DFT-PBEsol predicts that a Ti atom occupying a vanadium lattice site (Ti_V) in VMoPtNi (Pmmm) (1 in 8) has a N(E) within ~0.4 eV of E_F of 0.850 states/eV per atom. MS-PBEl predicts that Ba₂IrO₄ (I4/mmm) has a N(E) within ~0.4 eV of E_F of 0.466 states/eV per atom. DFT-HSE06 gives a neutral Cu vacancy in ZrRh2Cu (Fm-3m) (32-atom cell) a N(E) within ~0.4 eV of E_F of 0.447 states/eV per atom. BEEF-vdW predicts that a Ge atom occupying a Si lattice site (Ge_Si) (site 2 of 3) in YFe₆Si₆ (P6/mmm) (1 in 18) has a N(E) within ~0.4 eV of E_F of 0.850 states/eV per atom, a spin polarization near the Fermi level of -35.90 %, a net magnetic moment of the simulation cell (spin only) of 23.94 μB and a maximum local spin moment of 1.493 μB. SG4 predicts that Bi substituting for Au in Au3Cu (Pm-3m) (1 in 24) (remark: doubtful) has a N(E) within ~0.4 eV of E_F of 0.317 states/eV per atom. LAK gives ZrVMoGe₂ (Pmc2₁) a N(E) within ~0.4 eV of E_F of 0.641 states/eV per atom. r²SCAN+rVV10 predicts that an Au atom occupying a Pd lattice site (Au_Pd) in Zr₃PtPd₂Al₃ (P31m) (1 in 6) has a N(E) within ~0.4 eV of E_F of 0.608 states/eV per atom. DFT-r2SCAN predicts that Ta₃Co₆AsP₅ (C2/m) (close pair) has a N(E) within ~0.4 eV of E_F of 0.556 states/eV per atom and a pairwise interaction energy ΔE_int (positive = repulsive) of -0.028 eV. DFT-r2SCAN predicts that Cu3Au-type PtNi₃ has a N(E) within ~0.4 eV of E_F of 1.132 states/eV per atom, a spin polarization near the Fermi level of -72.69 % and a maximum local spin moment of 0.900 μB. DFT-r2SCAN predicts that a neutral Nb vacancy (V_Nb) (site 1 of 4) in TiNb₄TaC₆ (P1) (36-atom cell) has a N(E) within ~0.4 eV of E_F of 0.288 states/eV per atom. DFT-HSE06 predicts that Sc₂Ni₃Sn₂ (R3m) has a N(E) within ~0.4 eV of E_F of 0.520 states/eV per atom. DFT-PBEsol gives an In atom occupying a Nb lattice site (In_Nb) in beta-Nb₂C (1 in 18) a N(E) within ~0.4 eV of E_F of 0.489 states/eV per atom.